SrHPO4 (strontium monohydrogen phosphate) (P1) / r2SCAN+rVV10 / density: 3.62 g/cm³ / energy above competing phases: 5 meV/atom / cohesive energy: 5.40 eV/atom [measured: SrHPO4 (phase not stated): density = 3.544 g/cm³ (288 K)]
LuBi(BO3)2 (P-1) / r2SCAN meta-GGA / density: 6.91 g/cm³ / cohesive energy: 6.22 eV/atom
ScTaN2 (P63/mmc) / r2SCAN meta-GGA / density: 9.52 g/cm³ / cohesive energy: 6.98 eV/atom / states at Fermi level: 0.021 per eV per atom
Be(HCO2)2 (I-42d) / GGA-PBE / density: 0.77 g/cm³ / energy above competing phases: 113 meV/atom / cohesive energy: 5.35 eV/atom
Ruddlesden–Popper Li2La2Ti3O10 / r2SCAN meta-GGA / density: 5.06 g/cm³ / energy above competing phases: 15 meV/atom / cohesive energy: 6.50 eV/atom
Ti8Sn (Cmcm) / GGA-PBE / density: 5.21 g/cm³ / energy above competing phases: 14 meV/atom / cohesive energy: 5.17 eV/atom / states at Fermi level: 1.04 per eV per atom
LiCu3Ti2O6 (C2/m) / r2SCAN meta-GGA / density: 4.88 g/cm³ / energy above competing phases: -10 meV/atom / cohesive energy: 5.47 eV/atom
Mn2Ni3RuGa2 (R3m) / r2SCAN meta-GGA / density: 8.75 g/cm³ / energy above competing phases: 18 meV/atom / cohesive energy: 4.41 eV/atom / states at Fermi level: 0.41 per eV per atom
Mg2Ni4GeO8 (I4/mmm) / GGA-PBEsol / density: 5.66 g/cm³
Rb2MoO4 (dirubidium molybdate) (C2/m) / r2SCAN+rVV10 / density: 4.01 g/cm³ / energy above competing phases: -141 meV/atom / cohesive energy: 5.02 eV/atom [measured: density = 3.85 g/cm³]
CsCu2Cl3 (Cmcm) / GGA-PBE / density: 3.55 g/cm³ / energy above competing phases: -4 meV/atom / cohesive energy: 3.00 eV/atom
BaPdF4 (Cmc21) / r2SCAN meta-GGA / density: 5.42 g/cm³ / energy above competing phases: 14 meV/atom / cohesive energy: 4.41 eV/atom [measured: BaPdF4 (KBrF4 type, I4/mcm): density = 5.17 g/cm³ (pycnometry)]